DFT results

Ta2NbFe8Al (space group P3m1) by DFT (r2SCAN) => resistivity times mean free path along worst axis 21.5 ×10⁻¹⁶ Ω m², spin polarisation of current -16 %
IrPdSc2 (space group P4/mmm) by DFT (r2SCAN) => resistivity times mean free path along worst axis 15.6 ×10⁻¹⁶ Ω m²
P6Pd6Sr5 (space group Pmma) by DFT (r2SCAN) => resistivity times mean free path along worst axis 71.9 ×10⁻¹⁶ Ω m²
ZrRu2Zn (space group P4/mmm) by DFT (r2SCAN) => resistivity times mean free path along worst axis 9.10 ×10⁻¹⁶ Ω m², spin polarisation of current 9 %